Q: What does rVV10 give for monoclinic C₄Cl₆ (space group C2/m) (at 1.5 gigapascals)?
A: The V/N is 20.1 Å³ per atom.

Q: What does hybrid DFT (HSE06) give for tetragonal Zn₂SnSiSb₄ (space group I4̄) (remark: doubtful: it includes the strain energy of another functional's geometry)?
A: The heat of formation is -0.07 eV/atom.

Task: estimate the DFT (PBEsol) result for tetragonal ScTiFe₂ (space group P4/mmm).
Answer: electronic DOS in a window of about ±0.2 eV centered on the Fermi energy 0.877 states/eV per atom, average Fermi velocity 3.000 10⁵ m/s and largest single-site spin moment (m_max) 0.286 Bohr magnetons

Task: estimate the DFT (PBEsol) result for cubic WIrCoCu (space group F4̄3m).
Answer: min. optical phonon freq. at Γ (imag. as negative) 150.3 cm⁻¹

Task: estimate the DFT (r2SCAN) result for a 2D sheet of Bi₂Sb₂STe₅.
Answer: IP 5.16 eV

Task: estimate the MACE-MPA-0 (machine-learned potential) result for monoclinic Ag₇Cu₃ (space group C2/m).
Answer: G_Hill 27.75 GPa, Young's modulus (Voigt–Reuss–Hill average) 75.55 GPa, Hill-averaged Poisson ratio 0.361, longitudinal wave speed c_L in a polycrystal 3.638 km s⁻¹, shear sound speed (polycrystalline) 1.696 km s⁻¹ and Debye temperature derived from elastic moduli 224.4 K

Task: estimate the hybrid DFT (HSE06) result for SrAgSb (space group P-6m2).
Answer: calculated E_g^dir 0.805 eV

Task: estimate the evGW0@PBEsol result for trigonal SrBi₂O₆ (space group P3̄1m) (+3% uniaxial deformation along [112̄0], cell otherwise fixed).
Answer: calculated E_g^dir 2.744 eV and 50th-percentile optical transition energy 8.516 eV

Q: What does DFT (r2SCAN) give for tetragonal CuAlTiSe₄ (space group I4̄)?
A: The calculated E_g^dir is 1.465 eV.

Task: estimate the PBEsol+DMFT result for orthorhombic Mn₂Fe₂PdPt₅Ni₆ (space group Fmm2).
Answer: largest lasting magnetic moment of any d shell in the paramagnetic regime 3.873 Bohr magnetons and largest equal-time local magnetic moment of any d shell 3.989 Bohr magnetons

Task: estimate the PET-OMAD-S (machine-learned potential) result for corundum-type indium sulfide (+1% uniaxial deformation along [112̄0], cell otherwise fixed).
Answer: strain energy per atom 0.821 meV/atom and uniaxial stress (tension positive) 1.188 GPa

Task: estimate the DFT (PBEsol) result for tetragonal Rb₂SnClBr₅ (space group I4mm).
Answer: calculated E_g^dir 1.226 eV

Task: estimate the MS-B86bl result for tetragonal Ta₄Nb₄Mo (space group I4/mmm) (remark: doubtful: it includes the strain energy of another functional's geometry).
Answer: heat of formation -0.05 eV/atom

Task: estimate the DFT (PBEsol) result for monoclinic Mg₂BeCd₂HgS₆ (space group Pm).
Answer: hole effective mass m_h* harmonically averaged over directions 0.455 m0

Q: What does hybrid DFT (HSE06) give for CsVCl3 (space group P63/mmc) (+0.5% biaxial strain in the (0001) plane) (remark: doubtful: the run may have ended in a false, metastable or unconverged electronic or spin state)?
A: The calculated band gap is 0.00 eV.

Q: What does PET-OMat-S (machine-learned potential) give for tetragonal Nb₂W₃TiC₆ (space group P4mm)?
A: The G_Hill is 163.7 GPa, the Young's modulus (Voigt–Reuss–Hill average) is 417.6 GPa, the elastic stiffness constant C11 is 528.4 GPa, the elastic stiffness constant C12 is 262.4 GPa, the elastic stiffness constant C13 is 171.4 GPa and the elastic stiffness constant C33 is 535.9 GPa.

Q: What does DFT (PBEsol) give for stannite Cu₂HgSiTe₄ (space group I4̄2m) ([100] axis strained uniaxially by -2%)?
A: The strain energy per atom is 1.411 meV/atom and the uniaxial stress (tension positive) is -0.795 GPa.

Task: estimate the SOGGA11 result for monoclinic Pd₃Si₄ (space group C2/m) (+3% (100) biaxial strain, out-of-plane dimension fixed).
Answer: electronic DOS in a window of about ±0.2 eV centered on the Fermi energy 0.370 states/eV per atom

Task: estimate the hybrid DFT (HSE06) result for Cs2HfO3 (space group P21/c) (remark: doubtful: it includes the strain energy of another functional's geometry).
Answer: heat of formation -2.50 eV/atom

Task: estimate the PET-OMat-S (machine-learned potential) result for monoclinic yttrium disulfide (YS₂) (space group P2₁/c).
Answer: min. optical phonon freq. at Γ (imag. as negative) 81.08 cm⁻¹

Task: estimate the DFT (PBEsol) result for cubic KYbBr₃ (space group Pm3̄m) (biaxially strained by +0.75% in the (111) plane).
Answer: V/N 34.4 Å³ per atom

Q: What does DFT (r2SCAN) give for Sr3Ta2HfO9 (space group P-3m1)?
A: The V/N is 13.4 Å³ per atom.

Task: estimate the r2SCAN+D3(BJ) result for monoclinic C₂₀H₁₄S₂ (space group P2₁/c).
Answer: hole effective mass m_h* harmonically averaged over directions 2.232 m0

Q: What does PET-OMat-S (machine-learned potential) give for orthorhombic Pt₆Pd₅Si (space group Cmmm)?
A: The V/N is 15.2 Å³ per atom.

Q: What does hybrid DFT (HSE06) give for Cd5MgSTe5 (space group Pmm2)?
A: The V/N is 33.2 Å³ per atom.

Q: What does DFT (r2SCAN) give for rhombohedral SrSc₂FeO₆ (space group R3̄)?
A: The V/N is 12.5 Å³ per atom.

Q: What does PET-OMat-S (machine-learned potential) give for monoclinic Na₂AuBi₃ZrS₈ (space group C2/m)?
A: The heat of formation is -0.72 eV/atom.

Q: What does PET-MAD-S 1.6 (machine-learned potential) give for orthorhombic Ag₃GeS₄ (space group Pmn2₁) ([001] axis strained uniaxially by +2%)?
A: The V/N is 22.5 Å³ per atom.

Q: What does r2SCAN+D3(BJ) give for TiSn3SSe7 (space group P3m1) (-0.75% biaxial strain in the (0001) plane)?
A: The calculated band gap is 0.25 eV.

Q: What does SCAN+rVV10 give for monoclinic C₁₄H₁₈Ag₂Cl₄As₂ (space group C2/m) (remark: doubtful: it includes the strain energy of another functional's geometry)?
A: The heat of formation is -0.09 eV/atom.

Task: estimate the hybrid DFT (HSE06) result for rhombohedral KAl₂TaO₆ (space group R3̄) (remark: doubtful).
Answer: hole effective mass m_h* harmonically averaged over directions 2.165 m0

Task: estimate the PET-OMat-S (machine-learned potential) result for MgSc2Ir (space group P4/mmm).
Answer: elastic stiffness constant C44 53.84 GPa, Hill-averaged Poisson ratio 0.318, longitudinal wave speed c_L in a polycrystal 3.862 km s⁻¹, shear sound speed (polycrystalline) 1.997 km s⁻¹ and Debye temperature derived from elastic moduli 243.5 K